Crystal; Case; Theory; Remark; Transition-state energy relative to that on the clean surface, both referenced to the gas phase [eV]
the reaction Rh(C2H4)2(acac)* → Rh(C2H4)2* + acac* on Rh(111) precovered with 11.4 Al per nm²; 1.57 nm² cell, acac: acetylacetonate; r2SCAN+rVV10//rev-vdW-DF2; "the same calculation in rev-vdW-DF2 missed its lab check on clean surfaces' barriers; the layer has a lower arrangement that the search missed; the surface itself rearranges; the search may have missed a lower arrangement of the layer; the slab's lower magnetic state isn't used; the clean surface's value is doubtful; it binds differently on the clean surface"; -2.06
dissociation of adsorbed HCHO into adsorbed CH2 and O on Ir(111) with 1.9 preadsorbed Cp ligands per nm²; periodic surface cell of 1.61 square nanometres; optB88-vdW//rev-vdW-DF2; "the same calculation in rev-vdW-DF2 missed its lab check on clean surfaces' barriers; the layer has a lower arrangement that the search missed; the clean surface's cell may differ in width"; 0.06
elementary step SiH(CH3)3* → SiH(CH3)2* + CH3* on Ru(0001) at an F precoverage of 11.8 nm⁻²; periodic surface cell of 1.02 square nanometres; RPBE//rev-vdW-DF2; "only an estimate, as no saddle converged; the clean surface's value is doubtful"; 1.14
MoO2Br2* dissociation to MoO2Br* + Br* on NH/Mo(321) with 12.6 NH species/nm²; periodic surface cell of 1.11 square nanometres; RPBE//rev-vdW-DF2; the clean surface's value is doubtful; 2.34